Calculated properties

Within r2SCAN meta-GGA, an In atom (bonded to 4 O; to 5 O without the defect; 3.81 Å from the defect) at an O vacancy holding two H (charge 0; as two H on metals; the missing O was bonded to 2 Ga and 1 Zn; nearest metals Zn at 1.8 Å, Ga at 2.0 Å, Ga at 2.2 Å, In at 3.6 Å and Zn at 3.7 Å) in amorphous InGaZnO₄ quenched at 270 K/ps (remark: not checked against measurements; a learned potential made the glass; includes a lasting rearrangement of the glass; with the core hole its sign may differ) is found to have an initial-state In 1s binding energy relative to the average for indium in the defect-free film of 0.63 eV and a change in the atom's initial-state In 1s binding energy on introducing the defect of 0.19 eV.